crystal; symmetry; system; theory; remark; result
monoclinic PdMnTl2Br6; No. 12; -; r2SCAN with spin–orbit coupling; -; "m_orb(Mn) for M ∥ b 0.016 μ_B; Mn orbital moment for magnetization along [−0.24 0 1] 0.015 μ_B"
orthorhombic Al4GaP5; No. 44; Al self-interstitial, growth conditions giving the lowest defect formation energy; r2SCAN with HSE06 band edges; further charges may be stable; formation energy for E_F in the middle of the band gap 2.77 eV
monoclinic ZrPO4F; No. 15; Nb dopant on a Zr site; r2SCAN with HSE06 band edges; -; "ZPL position for hole capture by a center of charge 0 3.75 eV; Franck-Condon shift d_FC for capture of a hole by a center of charge 0 1.15 eV; mean phonon energy ħω for hole capture at q = 0 99 meV; S (Huang–Rhys, lower bound) for h⁺ capture at q = 0 11.6; classical hole capture barrier (q = 0) 1.47 eV; vertical emission energy for radiative hole capture by the 0 state 2.60 eV"
orthorhombic IrCoMnW; No. 47; -; r2SCAN with spin–orbit coupling; -; m_orb(Ir) for M ∥ c 0.001 μ_B
tetragonal Pt6TaTi; No. 123; -; r2SCAN with spin–orbit coupling; -; "Ti orbital moment for magnetization along [110] 0.026 μ_B; Ta orbital moment for magnetization along [110] -0.042 μ_B"
Cu0.375Ni0.625WO4; No. 13; random alloy; r2SCAN+U; -; "mixing enthalpy 7.5 meV/atom; solid-solution interaction parameter W 0.193 eV per shared site; net magnetic spin moment μ_spin 0.00 μB per atom"
tetragonal Cu2Ni5Co; No. 139; -; r2SCAN with spin–orbit coupling; -; "magnetocrystalline anisotropy constant -0.55 MJ/m³; MAE -0.050 meV per magnetic atom"
Pmn21 Cu2CdGeS4(010) on R-3m Bi2Te3(0001); -; -; r2SCAN+rVV10 with HSE06 band edges; -; "valence band discontinuity ΔE_v (positive if higher in Cu2CdGeS4) -0.45 eV; conduction band discontinuity ΔE_c (positive if higher in Cu2CdGeS4) 1.16 eV"
triclinic TiBa4N4; No. 2; K dopant on a Ba site, Wyckoff site 2i, x = 0.25, y = 0.73, z = 0.46; r2SCAN with HSE06 band edges; -; "number of unpaired electrons in the +2 charge state 1; number of unpaired electrons in the -1 charge state 0.00"
amorphous Sc0.9Y0.1O1.5/4H-SiC gate stack; -; -; r2SCAN; a learned potential made the glass; "volumetric mass density of the gate dielectric 3.892 g/cm3; high-frequency dielectric constant of the insulator 4.216"
triclinic (C6H12N10)Cl2; No. 2; -; r2SCAN+rVV10 shifted to the HSE06 gap; -; Abbe number 8.2
orthorhombic Ir2CoCa2; No. 71; -; r2SCAN; -; EFG asymmetry parameter η at the Co site 0.77
monoclinic V3NiZn2O8; No. 5; -; r2SCAN+U shifted to the HSE06 gap; -; linear absorption coefficient (direct transitions, 589 nm) 11 per μm
orthorhombic Mg2GeSiN4; No. 31; -; r2SCAN; -; "upper bound on the polarization switching barrier 242 meV/atom; potential-well depth of the polar phase (upper limit) 242 meV/atom; upper limit on the intrinsic ferroelectric switching field E_sw 50.0 MV/cm"
tetragonal Al3Pt12Mo; No. 123; -; r2SCAN with spin–orbit coupling; -; "m_orb(Mo) for M ∥ c 0.034 μ_B; molybdenum orbital moment m_orb for S ∥ a 0.022 μ_B"
rhombohedral UPm3K3S8; No. 166; -; r2SCAN+rVV10; -; U spin moment magnitude (with SOC, without 4f moments) 1.77 μ_B